Simulation summary

Within HISS, ZrTiNi2Ge4 (P4mm) is found to have a lowest q = 0 optical phonon frequency ν_opt (minus sign if imaginary) of 95.99 cm⁻¹.
dinickel silicide (P-62m, no. 189) was studied in SevenNet-0 (machine-learned potential) (remark: doubtful: it relaxed to a cell whose proportions differ from the given one's by over 8%), where its lowest q = 0 optical phonon frequency ν_opt (minus sign if imaginary) equals 111.0 cm⁻¹.